copper (Cu) (space group Fm-3m), cleavage along a (100) plane doped with Sn at Cu sites, 3.92 Sn atoms/nm² (1 per 4 primitive surface cells), charge-neutral supercell, cleaved between atomic layers 1.79 Å apart by RPBE on rescaled r2SCAN geometries (remark: not checked against measurements) → change in the rigid work of separation per Sn atom (from the pure crystal's) -0.87 eV, peak traction (in rigid separation, estimated at r2SCAN's peak opening) 15.1 GPa, relative change in the peak traction (from the pure crystal's, estimated at r2SCAN's peak opening) -17.5 %